At the r2SCAN+rVV10 level, K2Na(CO3)(HCO3)·2H2O (space group Pnma) shows an RMS atomic displacement (O, a axis, 298 K) of 0.139 angstrom, an rms vibrational amplitude of O in the b direction at 298 K of 0.182 angstrom and an rms thermal displacement of O atoms parallel to c at 298 K of 0.149 angstrom. According to r2SCAN+U, Rb2Nb6VCl18 (space group R-3) has an rms thermal displacement of Cl atoms parallel to c at 298 K of 0.114 angstrom and an rms displacement of Cl perpendicular to c at 298 K of 0.113 angstrom. According to r2SCAN+rVV10, ordered AlSb0.5As0.5 (space group I-42d) has an rms thermal displacement of Al atoms parallel to c at 298 K of 0.097 angstrom, an rms displacement of Al perpendicular to c at 298 K of 0.098 angstrom, an rms thermal displacement of Sb atoms parallel to c at 298 K of 0.093 angstrom, an rms displacement of Sb perpendicular to c at 298 K of 0.091 angstrom, an rms thermal displacement of As atoms parallel to c at 298 K of 0.088 angstrom and an rms displacement of As perpendicular to c at 298 K of 0.091 angstrom. According to r2SCAN+rVV10, Mg2Sb3Sr2 (space group C2/m) has an RMS atomic displacement (Sb, a axis, 298 K) of 0.103 angstrom, an rms vibrational amplitude of Sb in the b direction at 298 K of 0.103 angstrom and an rms thermal displacement of Sb atoms parallel to c at 298 K of 0.099 angstrom. At the r2SCAN level, CsH2NO3S (space group P21/c) shows an RMS atomic displacement (O, a axis, 298 K) of 0.168 angstrom, an rms vibrational amplitude of O in the b direction at 298 K of 0.175 angstrom and an rms thermal displacement of O atoms parallel to c at 298 K of 0.180 angstrom. At the r2SCAN+rVV10 level, C2HK5N4 (space group P4/ncc) shows an rms thermal displacement of K atoms parallel to c at 298 K of 0.143 angstrom, an rms displacement of K perpendicular to c at 298 K of 0.138 angstrom, an rms thermal displacement of C atoms parallel to c at 298 K of 0.130 angstrom, an rms displacement of C perpendicular to c at 298 K of 0.114 angstrom, an rms thermal displacement of N atoms parallel to c at 298 K of 0.142 angstrom and an rms displacement of N perpendicular to c at 298 K of 0.148 angstrom. According to r2SCAN, F4FrLa (space group Pnma) has an RMS atomic displacement (Fr, a axis, 298 K) of 0.107 angstrom, an rms vibrational amplitude of Fr in the b direction at 298 K of 0.131 angstrom, an rms thermal displacement of Fr atoms parallel to c at 298 K of 0.124 angstrom, an RMS atomic displacement (La, a axis, 298 K) of 0.085 angstrom, an rms vibrational amplitude of La in the b direction at 298 K of 0.078 angstrom and an rms thermal displacement of La atoms parallel to c at 298 K of 0.090 angstrom. At the r2SCAN level, TiS (space group P63/mmc) shows an rms thermal displacement of Ti atoms parallel to c at 298 K of 0.057 angstrom, an rms displacement of Ti perpendicular to c at 298 K of 0.077 angstrom, an rms thermal displacement of S atoms parallel to c at 298 K of 0.066 angstrom and an rms displacement of S perpendicular to c at 298 K of 0.063 angstrom. At the r2SCAN+U level, AlCrO6Sn (space group P42nm) shows an rms thermal displacement of Al atoms parallel to c at 298 K of 0.056 angstrom, an rms displacement of Al perpendicular to c at 298 K of 0.064 angstrom, an rms thermal displacement of Cr atoms parallel to c at 298 K of 0.051 angstrom, an rms displacement of Cr perpendicular to c at 298 K of 0.061 angstrom, an rms thermal displacement of Sn atoms parallel to c at 298 K of 0.051 angstrom and an rms displacement of Sn perpendicular to c at 298 K of 0.061 angstrom. According to r2SCAN+rVV10, MgSO4·5H2O (space group P-1) has an RMS atomic displacement (Mg, a axis, 298 K) of 0.111 angstrom, an rms vibrational amplitude of Mg in the b direction at 298 K of 0.113 angstrom, an rms thermal displacement of Mg atoms parallel to c at 298 K of 0.105 angstrom, an RMS atomic displacement (H, a axis, 298 K) of 0.187 angstrom, an rms vibrational amplitude of H in the b direction at 298 K of 0.190 angstrom and an rms thermal displacement of H atoms parallel to c at 298 K of 0.188 angstrom. At the r2SCAN level, CeHf7O16 (space group P1) shows an RMS atomic displacement (Ce, a axis, 298 K) of 0.062 angstrom, an rms vibrational amplitude of Ce in the b direction at 298 K of 0.052 angstrom, an rms thermal displacement of Ce atoms parallel to c at 298 K of 0.061 angstrom, an RMS atomic displacement (Hf, a axis, 298 K) of 0.055 angstrom, an rms vibrational amplitude of Hf in the b direction at 298 K of 0.056 angstrom and an rms thermal displacement of Hf atoms parallel to c at 298 K of 0.055 angstrom. According to r2SCAN, Al2NiS4 (space group P4122) has an rms thermal displacement of Ni atoms parallel to c at 298 K of 0.082 angstrom, an rms displacement of Ni perpendicular to c at 298 K of 0.080 angstrom, an rms thermal displacement of Al atoms parallel to c at 298 K of 0.080 angstrom, an rms displacement of Al perpendicular to c at 298 K of 0.080 angstrom, an rms thermal displacement of S atoms parallel to c at 298 K of 0.077 angstrom and an rms displacement of S perpendicular to c at 298 K of 0.076 angstrom.